First-principles data

1. ordered PtIn₀.₇₅Al₀.₂₅ (I4/mmm, No. 139): PBEsol enthalpy of formation -0.50 eV atom⁻¹
2. yttrium aluminum tantalum oxide (Y₃Al₃Ta₂O₁₄) (C2, No. 5): MACE-MPA-0 (machine-learned potential) enthalpy of formation -3.25 eV atom⁻¹
3. LaZn₂GeSb (P4/nmm, No. 129): OFR2 (remark: doubtful: it includes the strain energy of another functional's geometry) enthalpy of formation -0.43 eV atom⁻¹
4. C₂₂H₃₂Te₄ (P1̄, No. 2): rVV10 enthalpy of formation -0.05 eV atom⁻¹
5. NbPt4SSe9 (P3m1): rev-vdW-DF2 enthalpy of formation -0.47 eV atom⁻¹
6. tantalum tungsten titanium carbide (Ta₃WTi₂C₆) (P3̄m1, No. 164): optB86b-vdW (remark: doubtful: it includes the strain energy of another functional's geometry) enthalpy of formation -0.67 eV atom⁻¹
7. Hg5Se2Te3 (Immm): r2SCAN enthalpy of formation -0.06 eV atom⁻¹
8. BaNiPdP4 (I-4m2): PBEsol enthalpy of formation -0.73 eV atom⁻¹
9. Si₄CSn₃ (Pmm2, No. 25): PET-MAD-S 1.6 (machine-learned potential) enthalpy of formation 0.40 eV atom⁻¹
10. barium strontium titanium oxide (Ba₃SrTi₄O₁₀) (I4/mmm, No. 139): HSE06 enthalpy of formation -2.96 eV atom⁻¹
11. orthorhombic OsB2 (Pmmn): optPBE-vdW enthalpy of formation -0.17 eV atom⁻¹
12. Ru₂P₂SeS (P1̄, No. 2), P1̄ configuration, 64% heteroatomic pairs: PET-OMAD-S (machine-learned potential) enthalpy of formation -0.61 eV atom⁻¹
13. barium germanide (BaGe₅) (P6/mmm, No. 191): r2SCAN enthalpy of formation -0.12 eV atom⁻¹
14. magnesium cadmium zinc sulfide (Mg₂CdZnS₄) (Cm, No. 8): PBEsol enthalpy of formation -1.07 eV atom⁻¹
15. intermetallic Cu₈Sn (I4/mmm, No. 139): MS1 enthalpy of formation 0.01 eV atom⁻¹
16. C5H8Cl8Ta2O5 (P21/c): r2SCAN+D3(BJ) enthalpy of formation -1.10 eV atom⁻¹
17. La₂NBi (P4/nmm, No. 129): HSE06 (remark: doubtful: it includes the strain energy of another functional's geometry) enthalpy of formation -1.41 eV atom⁻¹
18. Ge₄Sn₂SeTe₅ (P3m1, No. 156): r2SCAN (remark: doubtful: it includes the strain energy of another functional's geometry) enthalpy of formation -0.11 eV atom⁻¹
19. Ba₂SiO₂S₂ (P2₁/m, No. 11): PBEsol enthalpy of formation -2.40 eV atom⁻¹
20. rubidium nickel hydride (Rb₃NiH₆) (Fm3̄m, No. 225): PBEsol enthalpy of formation -0.16 eV atom⁻¹
21. Ba2Sr2SiGe (P-4m2): r2SCAN enthalpy of formation -0.52 eV atom⁻¹
22. C₆H₇NSe₃ (P2₁/m, No. 11): r2SCAN (remark: doubtful: it includes the strain energy of another functional's geometry) enthalpy of formation 0.07 eV atom⁻¹
23. intermetallic PdPtAuZn (I4/mmm, No. 139): AM05 enthalpy of formation -0.32 eV atom⁻¹
24. copper mercury scandium selenide (CuHg₂ScSe₄) (Cm, No. 8): PET-OMAD-S (machine-learned potential) enthalpy of formation -0.56 eV atom⁻¹
25. intermetallic Nb₂Mn₂FeAl (Cmcm, No. 63): PBEsol enthalpy of formation -0.27 eV atom⁻¹
26. platinum selenide (Pt₆Se) (R3̄m, No. 166): PBEsol enthalpy of formation 0.14 eV atom⁻¹
27. cesium manganese oxide (CsMnO₂) (Fd3̄m, No. 227): HSE06 (remark: doubtful: it includes the strain energy of another functional's geometry) enthalpy of formation -1.55 eV atom⁻¹
28. intermetallic TiPtGa (P6₃/mmc, No. 194): PBEsol enthalpy of formation -0.86 eV atom⁻¹
29. Cd₂Hg₃S₂Te₃ (Imm2, No. 44): HSE06 (remark: doubtful: it includes the strain energy of another functional's geometry) enthalpy of formation -0.16 eV atom⁻¹
30. InAlAsSb (P2₁/m, No. 11): HSE06 enthalpy of formation -0.09 eV atom⁻¹
31. Bi₂SbTe₃ (P3̄m1, No. 164): r2SCAN+rVV10 enthalpy of formation -0.21 eV atom⁻¹
32. PbSeS (P4/mbm, No. 127): LAK (remark: doubtful: it includes the strain energy of another functional's geometry) enthalpy of formation -0.45 eV atom⁻¹